orthorhombic BiPZn (I2<sub>1</sub>2<sub>1</sub>2<sub>1</sub>, No. 24)
functional: hybrid DFT (HSE06)
mean density of states in a window of roughly ±0.2 eV centred on E<sub>F</sub>: 0.015 states/eV per atom
arithmetic mean of the Voigt and Reuss shear moduli: 29.08 GPa
VRH Young's modulus: 71.06 GPa
VRH Poisson's ratio: 0.222
aggregate compressional wave velocity V<sub>P</sub>: 3.386 km s⁻¹
polycrystalline transverse sound velocity: 2.025 km s⁻¹

hexagonal GeRhTi (P-62m, No. 189)
functional: DFT-PBEsol
mean density of states in a window of roughly ±0.2 eV centred on E<sub>F</sub>: 0.975 states/eV per atom
arithmetic mean of the Voigt and Reuss shear moduli: 71.86 GPa
VRH Young's modulus: 191.8 GPa
C11: 295.9 GPa
C12: 140.3 GPa
C13: 157.0 GPa

AuCu2AsTe4 (I-42m), on the lattice of AgCu2AsTe4
functional: MS-B86bl
mean density of states in a window of roughly ±0.2 eV centred on E<sub>F</sub>: 0.321 states/eV per atom

rhombohedral Al<sub>3</sub>NiPt<sub>2</sub> (R3m, No. 160), +1% isotropic strain within the (11-20) plane
functional: mBEEF
mean density of states in a window of roughly ±0.2 eV centred on E<sub>F</sub>: 0.452 states/eV per atom